Computed values

When Cd4HgSe5 (space group P3m1) is calculated with PBEsol, the mass density is 6.105 g cm⁻³, the mean nearest-neighbour distance is 2.642 Å, the unit-cell parameter a is 4.317 Å, the c-axis lattice parameter is 35.23 Å and the average nearest-neighbor distance at the 4-coordinate Se site is 2.643 Å. We ran PBEsol on tetragonal Co3 Ni3 Ru2 (space group P-4m2, #115) and found that its mass density is 10.36 g cm⁻³, its mean nearest-neighbour distance is 2.500 Å, its unit-cell parameter a is 3.548 Å, its c-axis lattice parameter is 7.067 Å and its average nearest-neighbor distance at the 12-coordinate Ru site is 2.505 Å. We ran PBEsol on tetragonal Al1 O6 Sc1 Y2 (space group P4/mmm, #123) and found that its mass density is 5.090 g cm⁻³, its mean nearest-neighbour distance is 2.028 Å, its unit-cell parameter a is 3.856 Å, its c-axis lattice parameter is 7.587 Å and its average nearest-neighbor distance at the 12-coordinate Y site is 2.712 Å. When tetragonal Cr1 N2 Ti1 (space group P4/mmm, #123) is calculated with PBE, the mass density is 5.732 g cm⁻³, the mean nearest-neighbour distance is 2.091 Å, the unit-cell parameter a is 2.976 Å, the c-axis lattice parameter is 4.182 Å and the average nearest-neighbor distance at the 6-coordinate Ti site is 2.100 Å. We ran PBEsol on rhombohedral Ag1 Zn1 (space group R-3m, #166) and found that its mass density is 9.350 g cm⁻³, its mean nearest-neighbour distance is 2.746 Å, its unit-cell parameter a is 2.840 Å, its c-axis lattice parameter is 13.22 Å and its average nearest-neighbor distance at the 12-coordinate Ag site is 2.793 Å. When WReS3Te (space group P3m1) is calculated with PBE+D3(BJ), the mass density is 8.582 g cm⁻³, the mean nearest-neighbour distance is 2.454 Å, the unit-cell parameter a is 3.294 Å, the c-axis lattice parameter is 12.23 Å and the average nearest-neighbor distance at the 3-coordinate W site is 2.419 Å. When tetragonal Na3 Nb1 O8 (space group I-42m, #121) is calculated with r²SCAN, the mass density is 3.286 g cm⁻³, the mean nearest-neighbour distance is 1.749 Å, the unit-cell parameter a is 6.165 Å, the c-axis lattice parameter is 7.707 Å and the mean first-shell distance ⟨R⟩ for the Na site is 2.684 Å. When rhombohedral Fe1 In2 Mn1 O6 (space group R3, #146) is calculated with PBE (remark: not the ground state), the mass density is 6.363 g cm⁻³, the mean nearest-neighbour distance is 2.003 Å, the unit-cell parameter a is 5.309 Å, the c-axis lattice parameter is 14.00 Å and the average nearest-neighbor distance at the 6-coordinate In site is 2.223 Å. We ran PBE on NaBiTeSe (space group P3m1) (P3m1 order with 17% unlike pairs) and found that its mass density is 4.753 g cm⁻³, its mean nearest-neighbour distance is 2.875 Å, its unit-cell parameter a is 5.186 Å and its c-axis lattice parameter is 26.31 Å. We ran r²SCAN on Mg2La (space group Immm) and found that its mass density is 3.731 g cm⁻³, its mean nearest-neighbour distance is 3.227 Å, its unit-cell parameter a is 3.421 Å, its length of lattice vector b is 3.468 Å, its c-axis lattice parameter is 14.07 Å and its d_min(Mg–any atom) is 3.131 Å. In the lab, Mg2La (Fd-3m) shows a density of 3.677 g/cm³. When trigonal Ga6 N1 P3 Sb2 (space group P3m1, #156) is calculated with r²SCAN, the mass density is 4.970 g cm⁻³, the mean nearest-neighbour distance is 2.323 Å, the unit-cell parameter a is 3.916 Å, the c-axis lattice parameter is 19.34 Å and the mean first-shell distance ⟨R⟩ for the Ga site is 2.415 Å. We ran PBEsol on rhombohedral Al4 Ni1 Ru1 (space group R-3m, #166) and found that its mass density is 4.700 g cm⁻³, its mean nearest-neighbour distance is 2.465 Å, its unit-cell parameter a is 4.037 Å, its c-axis lattice parameter is 20.11 Å and its average nearest-neighbor distance at the 10-coordinate Al site is 2.717 Å.